crystal & symmetry & case & theory & remark & surface energy σ [J m⁻²] \\
\hline
VRh$_2$Ga & I4/mmm, tetragonal & (100) facet, slab thickness = 3.9 Å & DFT (r2SCAN) & - & 2.17 \\
NaC & Immm, orthorhombic & (010) facet, slab thickness = 13.5 Å & DFT (LDA) & doubtful: it includes the strain energy of another functional's geometry & 0.63 \\
CoAl$_3$ & P-3m1, trigonal & (11-20) facet, slab thickness = 8.4 Å & EAM (force field) & - & 1.92 \\
Y$_6$GaAs$_2$ & P-62m, hexagonal & (10-10) facet, slab thickness = 20.3 Å & DFT (PBEsol) & - & 0.83 \\
Ca$_2$CdAs$_2$ & Cmc2$_1$, orthorhombic & (100) facet, slab thickness = 8.6 Å & hybrid DFT (HSE06) & - & 0.93 \\
C49 ZrSi$_2$ & - & (100) facet, slab thickness = 5.5 Å & HSE12s & doubtful: it includes the strain energy of another functional's geometry & 2.22 \\
CaLa$_2$Zn & P4mm, tetragonal & (110) facet, slab thickness = 7.7 Å & hybrid DFT (HSE06) & doubtful: it includes the strain energy of another functional's geometry & 0.65 \\
V$_3$C$_2$ & Cmcm, orthorhombic & (010) facet, slab thickness = 13.9 Å & hybrid DFT (HSE06) & doubtful: it includes the strain energy of another functional's geometry & 4.05 \\
SrZnGa$_2$ & Cmcm, orthorhombic & (110) facet, slab thickness = 8.5 Å & DFT (PBEsol) & - & 0.82 \\
ScZr$_2$In$_3$ & Cmmm, orthorhombic & (100) facet, slab thickness = 4.4 Å & MACE-MPA-0 (machine-learned potential) & - & 1.07 \\
Sc$_2$MnFeCGe$_2$ & Cm, monoclinic & (010) facet, slab thickness = 9.2 Å & DFT (PBEsol) & - & 2.24 \\
Nb$_2$Ru & P-3m1, trigonal & (10-10) facet, slab thickness = 15.6 Å & hybrid DFT (HSE06) & doubtful: it includes the strain energy of another functional's geometry & 2.87 \\
InAl$_4$As$_4$Sb & R3m, rhombohedral & (11-20) facet, slab thickness = 4.1 Å & DFT (r2SCAN) & - & 0.57 \\
Mn & Cmcm, orthorhombic & (001) facet, slab thickness = 13.1 Å & hybrid DFT (HSE06) & doubtful: it includes the strain energy of another functional's geometry & 3.21 \\
SrZn$_2$As$_2$ & I4/mmm, tetragonal & (101) facet, slab thickness = 11.5 Å & hybrid DFT (HSE06) & - & 0.54 \\
SrAu2SnSe4 & I222 & (010) surface, 15.8 Å film & DFT (r2SCAN) & - & 0.34 \\